Computed values

## AgCrO4 (Cmcm), element: O
r2SCAN+U results
O vacancy formation energy E_vac at the surface: 0.56 eV

## Ca3MoO6 (R-3c, rhombohedral), element: O
r2SCAN results
O vacancy formation energy E_vac at the surface: 4.88 eV

## Gd2Th2UO10 (R-3m, rhombohedral), element: O
r2SCAN results
O vacancy formation energy E_vac at the surface: 3.53 eV

## W7PoO24 (P-1, triclinic), element: O
r2SCAN+U results
O vacancy formation energy E_vac at the surface: -0.29 eV